Computed values

| formula | case | theory | remark | desorption energy of the etch product [eV] |
|---|---|---|---|---|
| F-terminated m-HfO2(-111) (18.3 F nm⁻²) | reaction Hf(NH3)2* + 4 F* → Hf vacancy + HfF4(NH3)2(g) at a top Hf atom (originally bonded to already come out onto the surface, 6.3 Å from its site, and has 6 F), in a rebuilt form of the surface, 1.31 nm² cell | r2SCAN+rVV10 | not checked against measurements; the surface has many rebuilt forms, and lower ones may exist; the surface is metastable, as it has a lower form | 4.00 |
| fluorinated bixbyite In2O3(111), with 3.4 F per nm² | reaction In(NMe2)2* + F* → In vacancy + InF(NMe2)2(g) at a top In atom (originally bonded to 3 O and 3 F), 1.78 nm² cell | RPBE//r2SCAN+rVV10 | not checked against measurements; a state may be metastable | 1.90 |
| α-AlF3(11-20) | reaction Al(Me2amd)* + 2 F* → Al vacancy + AlF2(Me2amd)(g) (Me2amd = N,N'-dimethylacetamidinate) at a top Al atom (originally bonded to 5 F), 1.39 nm² cell | rev-vdW-DF2//r2SCAN+rVV10 | not checked against measurements | 3.95 |
| CuCl2(001) | reaction CuBr* + Cl* → Cu vacancy + CuClBr(g) at a top Cu atom (originally bonded to 4 Cl), 1.67 nm² cell | RPBE//r2SCAN+rVV10 | not checked against measurements; a lower magnetic state may exist; its electronic state is in doubt | 1.11 |